Simulation summary

Formula  Space group  Method  Result
InGeS3  #162  r2SCAN  rms displacement along one axis (S, 0 K) 5.2 pm; rms displacement along one axis (S, 300 K) 10.6 pm; rms displacement along one axis (Ge, 0 K) 4.1 pm; rms displacement along one axis (Ge, 300 K) 9.7 pm; rms displacement along one axis (In, 0 K) 4.2 pm; rms displacement along one axis (In, 300 K) 11.5 pm
ordered Mg0.5Cd0.5Te0.5Se0.5  #160  r2SCAN  rms displacement along one axis (Mg, 0 K) 6.3 pm; rms displacement along one axis (Mg, 300 K) 13.8 pm; rms displacement along one axis (Se, 0 K) 4.7 pm; rms displacement along one axis (Se, 300 K) 12.8 pm; rms displacement along one axis (Cd, 0 K) 4.8 pm; rms displacement along one axis (Cd, 300 K) 15.8 pm
InGe2TaO8  #119  r2SCAN  rms displacement along one axis (O, 0 K) 5.5 pm; rms displacement along one axis (O, 300 K) 7.9 pm; rms displacement along one axis (Ge, 0 K) 3.3 pm; rms displacement along one axis (Ge, 300 K) 5.6 pm; rms displacement along one axis (In, 0 K) 3.1 pm; rms displacement along one axis (In, 300 K) 6.0 pm
ordered In0.25Al0.75As  #215  r2SCAN  rms displacement along one axis (Al, 0 K) 5.2 pm; rms displacement along one axis (Al, 300 K) 9.2 pm; rms displacement along one axis (As, 0 K) 4.1 pm; rms displacement along one axis (As, 300 K) 8.7 pm; rms displacement along one axis (In, 0 K) 4.0 pm; rms displacement along one axis (In, 300 K) 9.7 pm
ordered ZnGe0.5Si0.5P2  #82  r2SCAN  rms displacement along one axis (Ge, 0 K) 3.9 pm; rms displacement along one axis (Ge, 300 K) 7.6 pm
ordered ZnSn0.5Si0.5As2  #82  r2SCAN  rms displacement along one axis (Sn, 0 K) 3.8 pm; rms displacement along one axis (Sn, 300 K) 9.1 pm
silver cadmium tin sulfide Ag2CdSnS4  #31  r2SCAN  rms displacement along one axis (Sn, 0 K) 4.1 pm; rms displacement along one axis (Sn, 300 K) 11.7 pm
Sr2YNbO6 (strontium yttrium niobate)  #14  r2SCAN  rms displacement along one axis (O, 0 K) 6.0 pm; rms displacement along one axis (O, 300 K) 9.2 pm; rms displacement along one axis (Sr, 0 K) 4.2 pm; rms displacement along one axis (Sr, 300 K) 8.8 pm; rms displacement along one axis (Y, 0 K) 3.4 pm; rms displacement along one axis (Y, 300 K) 6.3 pm
Mg6SeS5  #12  r2SCAN  rms displacement along one axis (Mg, 0 K) 6.0 pm; rms displacement along one axis (Mg, 300 K) 9.7 pm; rms displacement along one axis (S, 0 K) 5.1 pm; rms displacement along one axis (S, 300 K) 8.2 pm; rms displacement along one axis (Se, 0 K) 4.1 pm; rms displacement along one axis (Se, 300 K) 8.0 pm
barium strontium oxide Ba5SrO6  #12  r2SCAN  rms displacement along one axis (O, 0 K) 7.1 pm; rms displacement along one axis (O, 300 K) 11.3 pm; rms displacement along one axis (Sr, 0 K) 4.2 pm; rms displacement along one axis (Sr, 300 K) 9.2 pm; rms displacement along one axis (Ba, 0 K) 3.9 pm; rms displacement along one axis (Ba, 300 K) 9.6 pm
SbB3O6  C2  r2SCAN  rms displacement along one axis (B, 0 K) 5.3 pm; rms displacement along one axis (B, 300 K) 8.7 pm; rms displacement along one axis (O, 0 K) 5.9 pm; rms displacement along one axis (O, 300 K) 10.5 pm; rms displacement along one axis (Sb, 0 K) 3.6 pm; rms displacement along one axis (Sb, 300 K) 8.6 pm
ZnAl2Te2Se2  #5  r2SCAN  rms displacement along one axis (Al, 0 K) 5.3 pm; rms displacement along one axis (Al, 300 K) 10.5 pm; rms displacement along one axis (Zn, 0 K) 5.0 pm; rms displacement along one axis (Zn, 300 K) 12.0 pm; rms displacement along one axis (Se, 0 K) 4.5 pm; rms displacement along one axis (Se, 300 K) 10.5 pm
MgCd3Te4  P-43m  r2SCAN  rms displacement along one axis (Mg, 0 K) 6.3 pm; rms displacement along one axis (Mg, 300 K) 14.1 pm; rms displacement along one axis (Cd, 0 K) 4.8 pm; rms displacement along one axis (Cd, 300 K) 14.9 pm; rms displacement along one axis (Te, 0 K) 4.3 pm; rms displacement along one axis (Te, 300 K) 12.8 pm
dehydroxylated pyrophyllite (Al2Si4O11)  #2  r2SCAN  rms displacement along one axis (O, 0 K) 5.7 pm; rms displacement along one axis (O, 300 K) 9.3 pm; rms displacement along one axis (Al, 0 K) 4.3 pm; rms displacement along one axis (Al, 300 K) 7.2 pm; rms displacement along one axis (Si, 0 K) 4.0 pm; rms displacement along one axis (Si, 300 K) 6.9 pm
aluminum germanide Al6Ge5  #167  r2SCAN  rms displacement along one axis (Al, 0 K) 5.8 pm; rms displacement along one axis (Al, 300 K) 10.8 pm; rms displacement along one axis (Ge, 0 K) 4.4 pm; rms displacement along one axis (Ge, 300 K) 9.8 pm
lanthanum copper antimonide La3Cu3Sb4  #220  r2SCAN  rms displacement along one axis (Cu, 0 K) 4.7 pm; rms displacement along one axis (Cu, 300 K) 9.7 pm; rms displacement along one axis (Sb, 0 K) 3.6 pm; rms displacement along one axis (Sb, 300 K) 7.9 pm; rms displacement along one axis (La, 0 K) 3.6 pm; rms displacement along one axis (La, 300 K) 8.4 pm
cesium silver selenide CsAgSe4  #19  r2SCAN  rms displacement along one axis (Se, 0 K) 5.1 pm; rms displacement along one axis (Se, 300 K) 15.2 pm; rms displacement along one axis (Ag, 0 K) 5.3 pm; rms displacement along one axis (Ag, 300 K) 17.5 pm; rms displacement along one axis (Cs, 0 K) 5.1 pm; rms displacement along one axis (Cs, 300 K) 16.5 pm
ordered AlSb0.5As0.5  #115  r2SCAN  rms displacement along one axis (Al, 0 K) 5.3 pm; rms displacement along one axis (Al, 300 K) 9.7 pm; rms displacement along one axis (As, 0 K) 4.2 pm; rms displacement along one axis (As, 300 K) 9.0 pm; rms displacement along one axis (Sb, 0 K) 3.8 pm; rms displacement along one axis (Sb, 300 K) 9.1 pm
β-germanium nitride  -  r2SCAN  rms displacement along one axis (N, 0 K) 5.3 pm; rms displacement along one axis (N, 300 K) 7.4 pm; rms displacement along one axis (Ge, 0 K) 3.3 pm; rms displacement along one axis (Ge, 300 K) 5.6 pm
strontium zinc oxide SrZn2O3  #71  r2SCAN  rms displacement along one axis (O, 0 K) 5.9 pm; rms displacement along one axis (O, 300 K) 8.9 pm; rms displacement along one axis (Zn, 0 K) 4.0 pm; rms displacement along one axis (Zn, 300 K) 7.5 pm; rms displacement along one axis (Sr, 0 K) 4.2 pm; rms displacement along one axis (Sr, 300 K) 8.8 pm
chalcopyrite MgSiP2  I-42d  r2SCAN  rms displacement along one axis (Mg, 0 K) 6.0 pm; rms displacement along one axis (Mg, 300 K) 10.6 pm; rms displacement along one axis (Si, 0 K) 4.8 pm; rms displacement along one axis (Si, 300 K) 8.1 pm; rms displacement along one axis (P, 0 K) 5.0 pm; rms displacement along one axis (P, 300 K) 8.7 pm
Ga4SiO8  #12  r2SCAN  rms displacement along one axis (O, 0 K) 5.2 pm; rms displacement along one axis (O, 300 K) 7.3 pm; rms displacement along one axis (Si, 0 K) 4.2 pm; rms displacement along one axis (Si, 300 K) 6.4 pm; rms displacement along one axis (Ga, 0 K) 3.5 pm; rms displacement along one axis (Ga, 300 K) 6.1 pm
MgGeAs2  I-42d  r2SCAN  rms displacement along one axis (Mg, 0 K) 6.1 pm; rms displacement along one axis (Mg, 300 K) 11.8 pm; rms displacement along one axis (Ge, 0 K) 4.2 pm; rms displacement along one axis (Ge, 300 K) 9.5 pm; rms displacement along one axis (As, 0 K) 4.4 pm; rms displacement along one axis (As, 300 K) 10.0 pm
ZnSiAsP  I212121  r2SCAN  rms displacement along one axis (Si, 0 K) 4.7 pm; rms displacement along one axis (Si, 300 K) 7.8 pm; rms displacement along one axis (P, 0 K) 4.7 pm; rms displacement along one axis (P, 300 K) 7.9 pm; rms displacement along one axis (Zn, 0 K) 4.6 pm; rms displacement along one axis (Zn, 300 K) 9.5 pm